Hf3TaAu8 (space group Immm) / SevenNet-0 (machine-learned potential) / lowest zone-centre optic mode frequency (negative when imaginary): 15.25 cm⁻¹
WFeNi6 (space group P4/mmm) / PET-OMat-S (machine-learned potential) / lowest zone-centre optic mode frequency (negative when imaginary): 138.0 cm⁻¹
Co2Pd2Pt (space group I4mm) / DFT (PBEsol) / lowest zone-centre optic mode frequency (negative when imaginary): 85.97 cm⁻¹
TlYbF3 (space group Pm-3m) / SevenNet-l3i5 (machine-learned potential) / lowest zone-centre optic mode frequency (negative when imaginary): 16.47 cm⁻¹
YZrNO2 (space group I212121) / MACE-MPA-0 (machine-learned potential) / lowest zone-centre optic mode frequency (negative when imaginary): -49.38 cm⁻¹
Ba2ScBiHf2O9 (space group Cmmm) / SevenNet-0+D3(BJ) (machine-learned potential) / lowest zone-centre optic mode frequency (negative when imaginary): -210.7 cm⁻¹
ScCuSSe (space group C2/m) / PET-OMAD-S (machine-learned potential) / lowest zone-centre optic mode frequency (negative when imaginary): 82.90 cm⁻¹
Cu5Ir (space group P4/mmm) / MACE-MPA-0 (machine-learned potential) / lowest zone-centre optic mode frequency (negative when imaginary): 69.46 cm⁻¹
Rh7Al (space group Fm-3m) / DFT (PBEsol) / lowest zone-centre optic mode frequency (negative when imaginary): 124.2 cm⁻¹
SrMgNi4Sn2 (space group R-3m) / SevenNet-l3i5 (machine-learned potential) / lowest zone-centre optic mode frequency (negative when imaginary): 55.28 cm⁻¹
Zn3BeN2O (space group P4/mmm) / HISS / lowest zone-centre optic mode frequency (negative when imaginary): 100.5 cm⁻¹
CaLu2O4 (space group Fd-3m) / DFT (PBEsol) / lowest zone-centre optic mode frequency (negative when imaginary): 70.80 cm⁻¹ / average electronic part of the relative permittivity: 3.910 / directionally averaged long-wavelength refractive index: 1.977 / optical anisotropy Δn (ne − no): 0.000